DFT results

monoclinic Ag$_{4}$La$_{5}$ in C2/m, (010)-oriented surface, 4.0 Å slab; r²SCAN+D3(BJ)+SOC (remark: doubtful: it includes the strain energy of another functional's geometry); γ$_{surf}$ 1.02 J/m²
Fe2Co2Al7 in C2/m, (010) surface, 11.1 Å film; MS1 (remark: doubtful: it includes the strain energy of another functional's geometry); γ$_{surf}$ 2.06 J/m²
tetragonal InPt$_{2}$U$_{2}$ in P4$_{2}$/mnm, (100)-oriented surface, 11.1 Å slab; SevenNet-0 (machine-learned potential); γ$_{surf}$ 1.25 J/m²
YNiGa2 in Cmcm, (001) surface, 9.9 Å film; SOGGA (remark: doubtful: it includes the strain energy of another functional's geometry); γ$_{surf}$ 1.80 J/m²
tetragonal Al$_{5}$Ni$_{2}$Ti in I4/mmm, (100)-oriented surface, 3.9 Å slab; HSE12s (remark: doubtful: it includes the strain energy of another functional's geometry); γ$_{surf}$ 1.95 J/m²
orthorhombic Al$_{4}$CrHf in Pmma, (001)-oriented surface, 6.6 Å slab; HSE06 hybrid DFT (remark: doubtful: it includes the strain energy of another functional's geometry); γ$_{surf}$ 0.85 J/m²
monoclinic BiAgAuSe$_{3}$ in P2$_{1}$/m, (010)-oriented surface, 8.2 Å slab; HSE06 hybrid DFT (remark: doubtful: it includes the strain energy of another functional's geometry); γ$_{surf}$ -0.02 J/m²
Fe3Pt4Ni2 in C2/m, (001) surface, 7.6 Å film; SevenNet-0 (machine-learned potential); γ$_{surf}$ 2.15 J/m²
orthorhombic Pd$_{3}$Co$_{3}$Fe in Imm2, (100)-oriented surface, 6.6 Å slab; DFT-LDA (remark: doubtful: it includes the strain energy of another functional's geometry); γ$_{surf}$ 2.70 J/m²
rhombohedral Co$_{3}$Fe$_{4}$ in R$\bar{3}$m, (0001)-oriented surface, 5.7 Å slab; r2SCAN meta-GGA; γ$_{surf}$ 2.60 J/m²
tetragonal Cs$_{2}$AsF$_{5}$ in I4mm, (100)-oriented surface, 16.5 Å slab; MS-PBEl (remark: doubtful: it includes the strain energy of another functional's geometry); γ$_{surf}$ 0.12 J/m²
L10 NiFe, (110)-oriented surface, 5.2 Å slab; r2SCAN meta-GGA (remark: doubtful: it includes the strain energy of another functional's geometry); γ$_{surf}$ 2.53 J/m²